Calculations on Ruddlesden-Popper Ba$_{2}$SnO$_{4}$ with BLYP+D3(BJ) yield a calculated largest E$_{g}$ near the Fermi energy of 2.701 eV and a calculated HOMO-LUMO energy gap ΔE$_{HL}$ of 2.701 eV.

With DFT-PBEsol, we obtain for a sodium-on-scandium substitution in thortveitite (Sc$_{2}$Si$_{2}$O$_{7}$) (1 out of 6) (remark: doubtful: the cell isn't fully relaxed) a calculated largest E$_{g}$ near the Fermi energy of 4.497 eV and a calculated HOMO-LUMO energy gap ΔE$_{HL}$ of 0.000 eV.

Calculations on Li$_{5}$PbNb$_{2}$O$_{8}$ in P2, monoclinic (intermediate pair) with DFT-HSE06 yield a calculated largest E$_{g}$ near the Fermi energy of 2.586 eV and a calculated HOMO-LUMO energy gap ΔE$_{HL}$ of 0.334 eV.

Calculations on a fluorine-on-oxygen substitution (site 1 of 3) in Li$_{3}$MnO$_{4}$ in Pmn2$_{1}$, orthorhombic (6.25% F substitution) with RS-DDH yield a calculated largest E$_{g}$ near the Fermi energy of 4.550 eV, a calculated HOMO-LUMO energy gap ΔE$_{HL}$ of 4.550 eV, a net spin magnetic moment per cell of 9 Bohr magnetons and a highest spin moment of any atom of 2.499 Bohr magnetons.

With r²SCANh, we obtain for CdZn$_{5}$S$_{2}$Se$_{4}$ in P3m1, trigonal a calculated largest E$_{g}$ near the Fermi energy of 2.378 eV and a calculated HOMO-LUMO energy gap ΔE$_{HL}$ of 2.378 eV.

As measured, undoped CdSe (hexagonal, P63mc) has a band gap of 1.7 eV. Calculations on a germanium-on-cadmium substitution in cadmoselite (CdSe) (1 out of 18) with DFT-HSE06 (remark: doubtful: the step to a band edge, which was taken from another method's bands, may not hold here) yield a calculated largest E$_{g}$ near the Fermi energy of 1.162 eV and a calculated HOMO-LUMO energy gap ΔE$_{HL}$ of 1.162 eV.

With evGW@r²SCAN, we obtain for a chromium-on-copper substitution in stannite-type Cu$_{2}$CdSiTe$_{4}$ (1 out of 8) a calculated largest E$_{g}$ near the Fermi energy of 0.372 eV and a calculated HOMO-LUMO energy gap ΔE$_{HL}$ of 0.372 eV.

Measurements on undoped ZnSnAs2 (chalcopyrite, I-42d) find a band gap of 0.73 eV (300 K). With r²SCAN+rVV10, we obtain for a zirconium-on-zinc substitution in chalcopyrite ZnSnAs$_{2}$ (1 out of 8) a calculated largest E$_{g}$ near the Fermi energy of 0.507 eV and a calculated HOMO-LUMO energy gap ΔE$_{HL}$ of 0.000 eV.